Calculated properties

r²SCAN run on Sc5Ga2O2 (011) surface in Imma finished: surface energy per unit area = 1.19 J m-2
r²SCAN run on Mg2SiO4 (magnesium orthosilicate) in Cmc2_1 finished: bulk elastic modulus = 190 GPa; vs expt.: Mg2SiO4 (olivine, Pnma): bulk modulus 130 GPa (Voigt-Reuss-Hill average)
r²SCAN run on Co9Si4B2 in I-42m finished: mean atomic volume = 9.9 Å3/atom
PBEsol run on InGeTe3 in R-3 finished: rigidity modulus = 13 GPa, tensile modulus = 34 GPa
r2SCAN+rVV10 run on InGaS3 in P6_1 finished: crystal density = 3.99 g cm⁻³, E_hull (compound itself excluded from the hull) = 6 meV atom⁻¹, energy of cohesion = 3.76 eV per atom
HSE06 run on SrTeO3 (strontium tellurite) in P2_1/c finished: calculated electronic band gap = 4.99 eV
r2SCAN+rVV10 run on SnSbTe3 in P21/m finished: rigidity modulus = 11 GPa, tensile modulus = 29 GPa
r²SCAN run on LiGd2RuO6 (011) surface in P2_1/c finished: surface energy per unit area = 1.17 J m-2
r²SCAN run on YAgIn2 in I4/mmm finished: crystal density = 7.70 g cm⁻³, E_hull (compound itself excluded from the hull) = 2 meV atom⁻¹, energy of cohesion = 3.42 eV per atom, Fermi-level density of states = 0.31 per eV per atom
r²SCAN run on WMo4 in C2/m finished: electrical resistivity due to phonon scattering at 300 K in the direction of highest conductivity, calculated with r²SCAN = 5.59 micro-ohm cm
r2SCAN+U run on Cu2Mg3(AsO4)4 in P1 finished: heat of formation = -1.64 eV per atom
r2SCAN+rVV10 run on SnH6S2Cl6 (0001) surface in P321 finished: VBM depth below vacuum = 7.33 eV
Eliashberg theory (on r2SCAN's linear response, with PBEsol's spin-orbit correction) run on Ba8PdAu4 in R-3m finished: Sommerfeld constant from r2SCAN with any spin-orbit coupling correction included = 22.86 mJ/(mol K²), r2SCAN superconducting critical temperature from the anisotropic Eliashberg equations with any spin–orbit coupling (SOC) correction applied = 0.0 K, λ = 0.24, isotropic Eliashberg T_c = 0.0 K, λ × mean-squared phonon energy from r2SCAN (SOC correction included, if any) = 12 meV², logarithmic average phonon frequency ω_log in r2SCAN, including any spin-orbit correction = 5.7 meV
revTPSS run on CaAg4Al in Cmmm finished: mean atomic volume = 19.6 Å3/atom
r²SCAN run on LiSbTeO6 in P-31c finished: heat of formation = -1.45 eV per atom
HSEsol run on tetragonal TlSe in I4/mcm finished: heat of formation = -0.33 eV per atom; vs expt.: formation enthalpy -14.57 kcal/mol (298 K)
r²SCAN run on C15 lanthanum dialuminide finished: heat of formation = -0.54 eV per atom; vs expt.: formation enthalpy -0.52 eV/atom (298 K)
r²SCAN run on ScMg2Cu in I4/mmm finished: ρ(300 K) for 8 nm × 8 nm wire (r2SCAN, SOC-corrected where applicable) = 31.8 micro-ohm cm, r2SCAN Drude scattering time τ of electrons at 300 K, including any SOC correction = 11.1 fs, electrical resistivity due to phonon scattering at 77 K in the Ziman approximation, using r2SCAN with any correction for spin-orbit interaction = 3.37 micro-ohm cm, Drude plasma frequency from r2SCAN, SOC-corrected where applicable = 4.74 eV, temperature coefficient of resistivity (TCR) due to electron-phonon scattering at 300 K = 0.360 % per K, resistivity anisotropy ρ_max/ρ_min (r2SCAN, with any spin-orbit correction) = 1.03
HSE06 run on TaSbO4 in P-1, temperature: 300 finished: lattice thermal conductivity along the most conductive direction at 300 K from the Boltzmann transport equation with HSE06 = 1.59 W/m-K, isotopically pure mean κ_L at 300 K (HSE06, BTE) = 1.44 W/m-K, relative contribution of four-phonon processes to the scattering of heat-carrying modes at 300 K, from the Boltzmann transport equation with HSE06 = 28.9 %, Λ at κ_cum/κ_L = 0.5 (HSE06 phonon BTE, 300 K) = 6.0 nm, κ_lat (a axis, 300 K, HSE06 BTE) = 1.37 W/m-K, HSE06 phonon thermal conductivity in the b direction at 300 K from Boltzmann transport theory = 1.53 W/m-K
r2SCAN, from the optical spectrum run on YPtGa in Pnma, wavelength: 633, thickness: 10 finished: free-carrier plasma frequency ω_p = 4.09 eV
Boltzmann equation in r2SCAN, with Sr's mass set to 40.1 run on SrCd2O3 in Cmcm, temperature: 300, mass of: Sr, mass: 40.1 finished: directionally averaged κ_L at 300 K from the r2SCAN phonon BTE with one element's mass altered = 4.91 W/m-K, lattice thermal conductivity along the most conductive direction at 300 K (BTE, r2SCAN, atomic mass of one element changed) = 8.14 W/m-K, r2SCAN BTE phonon thermal conductivity κ_ph in the direction of poorest heat conduction at 300 K, with one element assigned a different mass = 3.17 W/m-K, κ_lat anisotropy ratio (max/min) at 300 K from the r2SCAN phonon BTE with mass substitution on a single element = 2.57, mean phonon thermal conductivity of the isotopically pure crystal at 300 K from the Boltzmann transport equation in r2SCAN, with the mass of one element altered = 4.94 W/m-K, mean relative phonon linewidth at 300 K (BTE, r2SCAN, one element's mass changed) = 6.14 %
r²SCAN run on Au2S in Pn-3m, (221) surface finished: surface energy per unit area = 0.56 J m-2
r²SCAN run on Sr2CaAlO4F in Fmmm finished: heat of formation = -3.38 eV per atom
r²SCAN run on Zn2SiO4 (zinc silicate) in I-42d finished: optical dielectric constant calculated with r2SCAN = 3.22